compound  functional  remark  result
a-ZrO₂ with a NbSn metal gate  r²SCAN  a learned potential made the glass; this method failed a lab check: effective work function on HfO₂  effective work function 4.258 eV
a-Al₂O₃ with a largely disordered La₃Hf metal gate, with 4.5 O/nm² at the interface  r²SCAN  a learned potential made the glass; this method failed its lab check  effective work function 2.893 eV
a-HfO₂ with a largely disordered CdHf metal gate, with 7 O/nm² at the interface  r²SCAN  a learned potential made the glass; this method failed its lab check  effective work function 3.681 eV
a-ZrO₂ with a crystalline Nb metal gate, with 7 O/nm² at the interface  r²SCAN  a learned potential made the glass; this method failed its lab check  effective work function 3.871 eV
a-Al₂O₃ with a crystalline Nb₃Mo metal gate, with 2 O/nm² at the interface  r²SCAN  a learned potential made the glass; this method failed its lab check  effective work function 3.979 eV
Pt3Y on amorphous HfSiO4  r²SCAN  a learned potential made the glass; this method failed a lab check: effective work function on HfO₂  effective work function 4.491 eV
a-HfO₂ with a crystalline Mg metal gate  r²SCAN  a learned potential made the glass; this method failed its lab check  effective work function 3.329 eV
a-SiO₂ with a Zr₃Ir metal gate  r²SCAN  a learned potential made the glass  effective work function 3.547 eV; work function of the parted electrode 3.257 eV; unrelaxed work of separation 3.019 J/m²
a-ZrO₂ with a Sb₃Be metal gate  r²SCAN  a learned potential made the glass; this method failed a lab check: effective work function on HfO₂  effective work function 4.044 eV
crystalline NbTa on amorphous HfO2 with 7 O/nm² between them  r²SCAN  a learned potential made the glass; this method failed its lab check  effective work function 4.231 eV
CrIr on amorphous HfO2  r²SCAN  a learned potential made the glass; this method failed a lab check: effective work function on HfO₂  effective work function 4.376 eV
Cu3W on amorphous ZrO2  r²SCAN  a learned potential made the glass; this method failed a lab check: effective work function on HfO₂  effective work function 4.036 eV
a-ZrO₂ with a Mo₃Ni metal gate  r²SCAN  a learned potential made the glass; this method failed a lab check: effective work function on HfO₂  effective work function 4.075 eV
a-SiO₂ with a Mn₃Hf metal gate  r²SCAN  a learned potential made the glass  effective work function 3.940 eV; work function of the parted electrode 3.589 eV; unrelaxed work of separation 2.483 J/m²
crystalline TaTc on amorphous ZrO2 with 2 O/nm² between them  r²SCAN  a learned potential made the glass; this method failed its lab check  effective work function 3.865 eV
a-ZrO₂ with a crystalline MoW metal gate, with 4.5 O/nm² at the interface  r²SCAN  a learned potential made the glass; this method failed its lab check  effective work function 4.014 eV
a-SiO₂ with a MgW metal gate  r²SCAN  a learned potential made the glass  effective work function 3.329 eV; work function of the parted electrode 3.340 eV; unrelaxed work of separation 1.324 J/m²
Ba3Cu on amorphous Al2O3  r²SCAN  a learned potential made the glass; this method failed a lab check: effective work function on HfO₂  effective work function 3.104 eV
Sb on amorphous SiO2  r²SCAN  a learned potential made the glass  effective work function 4.092 eV; work function of the parted electrode 4.201 eV; unrelaxed work of separation 0.027 J/m²
a-ZrO₂ with a crystalline Mo₃Cd metal gate, with 4.5 O/nm² at the interface  r²SCAN  a learned potential made the glass; this method failed its lab check  effective work function 4.176 eV
a-Al₂O₃ with a MnNb metal gate  r²SCAN  a learned potential made the glass; this method failed a lab check: effective work function on HfO₂  effective work function 3.915 eV
a-ZrO₂ with a crystalline Nb₃Ni metal gate, with 7 O/nm² at the interface  r²SCAN  a learned potential made the glass; this method failed its lab check  effective work function 3.741 eV
a-ZrO₂ with a crystalline NbYC₂ metal gate, with 2 O/nm² at the interface  r²SCAN  a learned potential made the glass; this method failed its lab check  effective work function 3.564 eV
a-Al₂O₃ with a crystalline Hf₃WC₄ metal gate  r²SCAN  a learned potential made the glass; this method failed its lab check  effective work function 3.818 eV
crystalline Ti3Mo on amorphous Al2O3 with 2 O/nm² between them  r²SCAN  a learned potential made the glass; this method failed its lab check  effective work function 3.700 eV
a-ZrO₂ with a largely disordered AlLu metal gate, with 4.5 O/nm² at the interface  r²SCAN  a learned potential made the glass; this method failed its lab check  effective work function 3.346 eV
a-HfO₂ with a Hf₃Mn metal gate  r²SCAN  a learned potential made the glass; this method failed a lab check: effective work function on HfO₂  effective work function 3.551 eV
a-HfSiO₄ with a crystalline Ti metal gate, with 2 O/nm² at the interface  r²SCAN  a learned potential made the glass; this method failed its lab check  effective work function 3.835 eV
Ti on amorphous HfSiO4  r²SCAN  a learned potential made the glass; this method failed a lab check: effective work function on HfO₂  effective work function 3.922 eV
largely disordered Pt3Sr on amorphous ZrO2 with 7 O/nm² between them  r²SCAN  a learned potential made the glass; this method failed its lab check  effective work function 5.235 eV
crystalline Ti3YN4 on amorphous HfO2 with 4.5 O/nm² between them  r²SCAN  a learned potential made the glass; this method failed its lab check  effective work function 4.534 eV
a-ZrO₂ with an IrW metal gate  r²SCAN  a learned potential made the glass; this method failed a lab check: effective work function on HfO₂  effective work function 4.335 eV